Calculated properties

[HSE06] sapphire (aluminum oxide), carbon–lanthanum defect pair (C_O–La_Al), charge -1, spin 1/2, about C1 symmetry, nucleus: Al with 5 O at 1.84 to 2.07 Å and 1 C at 1.91 Å, 1.91 Å from the atom with the most spin: quadrupole coupling eQVzz/h of ²⁷Al = -14.3 MHz, field-gradient asymmetry η = 0.48, net spin on the atom (in its Voronoi cell) = 0.011 electrons, net s spin on the atom (in its PAW sphere) = -0.004 electrons, net d spin on the atom (in its PAW sphere) = 0.004 electrons
[PBEsol] Ir (iridium) (space group Fm-3m, no. 225), randomly distributed substitutional V on Ir sites, 12.0 defects per 100 lattice sites: density = 20.9 g/cm³, volume change from the perfect crystal with as many sites (uncertain by 0.5 points or more) = -1.3 %
[optB88-vdW//rev-vdW-DF2] reaction Ni(CH3CH(CH2)CH3)Cl* → NiCl* + CH3CH(CH2)CH3* on Al-terminated NiAl(100) (remark: this method puts whole depositions too far uphill): reaction energy (each species adsorbed separately) = -0.25 eV
[LAK with a full core hole on r2SCAN geometries] amorphous In-Ga oxide (In:Ga = 1:5), O atom (neighbours Ga at 1.80 Å (which has 4 O), Ga at 1.85 Å (5 O), Ga at 1.93 Å (5 O)), defect-free, quenched sample 1, 1 eV broadening, energy scale calibrated to ZnO's measured peak (remark: not checked against measurements; a learned potential made the glass): peak cross-section of the O K-edge absorption (1st of 3 peaks) = 1.14 Mb, peak cross-section of the O K-edge absorption (2nd of 3 peaks) = 0.90 Mb, peak cross-section of the O K-edge absorption (3rd of 3 peaks) = 0.88 Mb
[r2SCAN molecular dynamics] bare In0.5Ga0.5As(110), recoil ejection of As from the surface, kick along the outward normal to the As atom, which has 2 As-Ga and 1 As-In bonds to the surface and lies 0.18 Å below the highest atom, 1.46 nm² cell at 0 K, one trajectory after a recoil of 7.593 eV: magnetic moment within the As's atomic spheres (at 138.56 fs) = 1.18 μB, magnetic moment within the As's atomic spheres (at 174.14 fs) = 1.24 μB
[ωB97M-V/C-PCM//B3LYP-D4] the aqueous cleavage of the Ge-Ge bond of GeH2(GeH3)-GeH3 (a cluster model of germanium) by F⁻, 2 further explicit waters, etchant at 1 mol/L, direct path with no adduct (remark: this method missed its lab check; the change with temperature is unreliable; ωB97M-V's barriers for Ge and SiGe are far above those from measured etch rates): log10 of the Eyring rate per bond in s⁻¹ (80 °C, 1 mol/L of etchant) = -8.5
[ωB97M-V/SMD//B3LYP-D4] reaction of the F⁻ anion with SiF3–NHSi(CH3)3 (model compound for SiCN) that cleaves the Si–N linkage in water, 3 additional explicit water molecules, 1 M etchant, associative mechanism (remark: this method missed its lab check): electronic energy of the reactant complex relative to the separated reactants = -37.7 kJ/mol, electronic energy of the first transition state relative to the separated reactants (Si-F forms) = -31.7 kJ/mol, electronic energy of the first intermediate relative to the separated reactants (adduct) = -93.3 kJ/mol, electronic energy of the second transition state relative to the separated reactants (Si-O forms) = -58.3 kJ/mol, electronic energy of the second intermediate relative to the separated reactants (adduct) = -66.0 kJ/mol, electronic energy of the third transition state relative to the separated reactants (2 H transfers) = -50.7 kJ/mol
[RPBE on rescaled PBEsol geometries] Mo (molybdenum) (space group Im-3m, no. 229), antimony as a solute on the (110) face, one Sb solute per 8.1 Å of ledge, unreconstructed vicinal (5 4 -1) face with ledges along [1-11] and terraces 11.5 Å across, energy zero taken as Sb embedded mid-terrace in the top layer, replacing one Mo (remark: not checked against measurements): site energy (in place of a step-edge Mo atom) = -0.49 eV, site energy (attached to the step as an adatom, with the extra Mo atom at the bulk's energy) = -0.39 eV, site energy (as an adatom on the terrace, with the extra Mo atom at the bulk's energy) = 0.11 eV
[r2SCAN+rVV10] Si(100)-(2×1) with a monolayer of hydrogen (one H on every dimerized Si), reaction Si-H* + ZrI4 → Si-ZrI3* + HI (ligand exchange on a hydrogen-ended surface), simulation cell of area 1.18 nm² (remark: not checked against measurements): adsorption energy before reaction (negative if bound) = -0.47 eV, reaction energy (from the separated reactants to the separated products) = 1.24 eV, reaction energy (from the separated reactants to the adsorbed products, before desorption) = 1.16 eV, desorption energy of the gaseous product = 0.08 eV
[r2SCAN] added oxygen atom in amorphous W64B20N16, ZPE-uncorrected, 1.93, 1.98 and 2.10 Å from nearby tungsten atoms, at the highest TS of one cell's lowest-barrier percolating path (remark: not checked against measurements; for H in metallic glasses such barriers are mostly above the measured ones; a learned potential made the glass): activation energy of permeation (per atom, from triplet O2 gas) = -0.44 eV, activation energy of diffusion = 2.57 eV
[RPBE] diffusion of the interstitial C along the coincidence interface of tetragonal MoSi2(110) with Ta-terminated WC-type TaN(0001), 4:9 coincidence cell, rotation angle 0.1°, TaN strained by 2.8% and 2.5% (remark: the same calculation in r2SCAN missed its lab check; an idealized interface): migration barrier (along [-111]) = 1.89 eV, migration barrier (in the plane, perpendicular to [-111]) = 2.03 eV, migration barrier in the easiest direction minus the bulk's = 1.53 eV, migration barrier in the easiest direction minus the bulk's, plus the segregation energy = -2.31 eV
[ωB97X-D3(BJ)] gas-phase ligand-exchange reaction SiHCl3 + Ga(CH3)3 → SiHCl2CH3 + Ga(CH3)2Cl: Si-Cl distance (reacting bond in the first reactant) = 2.03 Å, Si-Cl Mayer bond order (reacting bond in the first reactant) = 1.22, Hirshfeld charge on the Si in the first reactant = 0.35 e, Ga-C distance (reacting bond in the second reactant) = 1.97 Å, Ga-C Mayer bond order (reacting bond in the second reactant) = 1.03, Hirshfeld charge on the Ga in the second reactant = 0.52 e
[rev-vdW-DF2] the reaction SiHCl3* → SiHCl2* + Cl* on Si-terminated tetragonal WSi2(112) precovered with 4.8 CH3 per nm², 1.24 nm² cell (remark: this method missed its lab check on clean surfaces' barriers; the surface itself rearranges; the layer rearranges into a higher form than its reference, and a lower one may exist; the barrier may be too high, as the path starts above the reactants' lowest state): reverse activation barrier from the separately adsorbed products = 1.35 eV
[rev-vdW-DF2//r2SCAN+rVV10] bare (100) facet of ZrN, etch step *Zr + *NH2 + HF(g) → *Zr-F + NH3(g) (HF turning NH2 into NH3; once the site has reacted with 2 HF), cell area 1.36 nm² (remark: not checked against measurements): adsorption energy before reaction (negative if bound) = -0.80 eV, reaction energy (from the separated reactants to the separated products) = -0.40 eV, reaction energy (from the separated reactants to the adsorbed products, before desorption) = -2.01 eV
[RPBE//rev-vdW-DF2] Rh(100) with adsorbed cyclo-CH2CH2CH2CH2CH2CH2 (remark: the same calculation in rev-vdW-DF2 missed its lab check): adsorption energy (negative if bound) = 0.32 eV, formation energy (against CH4(g) and H2(g)) = 5.04 eV
[TASK] Ga interstitial near the amorphous HfO2/amorphous In3GaZn2O8 interface, 0.6 Å into the amorphous In3GaZn2O8 from interface 2, bonded to 6 O at charge +3 (remark: one site in one model; shallow levels aren't counted; includes a wider rearrangement of the stack): stable charge across the gap of amorphous In3GaZn2O8 = 3 e